DFT results

rhombohedral silver bismuth selenide [R-3m] (+1.2% [11-20] uniaxial strain) was studied in MACE-MPA-0 (machine-learned potential) (remark: without LO-TO splitting), where its highest phonon wavenumber at q = 0 (without LO–TO splitting) equals 148 1/cm.

Within LAK, trigonal CaMg2PBi [P3m1] is found to have a computed band gap of 0.95 eV.

monoclinic CdZn2Mg3O6 [Pm] was studied in r²SCAN, where its distance from magnesium to the closest atom in its first coordination shell equals 1.947 Å and its longest Mg bond length in the first coordination shell equals 2.003 Å.

Within r²SCAN+D3(BJ), Bi2O2Se [I4/mmm] (at 3 GPa) is found to have a computed direct gap E_g,dir of 1.837 eV.

zinc-blende cadmium sulphide (pressurized to 8 GPa) was studied in PBEsol (remark: doubtful), where its average high-frequency dielectric constant equals 6.420 and its direction-averaged n(0) equals 2.534. In experiments on CdS (hawleyite, F-43m) at ambient pressure, the refractive index is 2.5 (at 589 nm). In experiments on CdS (zincblende, F-43m) at ambient pressure, the electronic permittivity is 5.27.

wurtzite aluminium phosphide [P63mc] (under uniaxial strain of +2% in the [1-100] direction, other dimensions fixed) was studied in PBE0, where its computed band gap equals 3.29 eV. When unstrained AlP (zinc blende, F-43m) is measured, the band gap is 2.43 eV (298 K).

Within LDA, RbGaH4 [I-4m2] (+4.5% shear strain between [001] and [110]) is found to have a harmonic mean of the directional hole effective masses of 0.868 m₀, an E(ε) − E(0) of 0.175 meV/atom and a shear stress component of 0.100 GPa.

hexagonal SnTi2 [P63/mmc] (biaxially strained by -1% in the (0001) plane) was studied in PBEsol, where its ε_⊥ (normal to the (0001) plane) equals 0.354 %.

rhombohedral silver tantalate (AgTaO3) [R-3c] (-1.5% [0001] uniaxial strain) was studied in revTPSS, where its effective mass of electrons equals 0.45 m₀.

Within LDA, trigonal Zn3Cu3OS5 [P3m1] (pressurized to 1 GPa) is found to have a V/N of 15.8 A^3/atom.

trigonal Al2HgSiO6 [P-3m1] was studied in LDA (remark: doubtful: it includes the strain energy of another functional's geometry), where its formation energy equals -2.29 eV atom⁻¹.

trigonal Ni5CoO6 [P-3m1] (+2.4% (0001) biaxial strain, out-of-plane dimension fixed) was studied in AM05, where its net magnetic moment μ equals 0.08 μB per atom.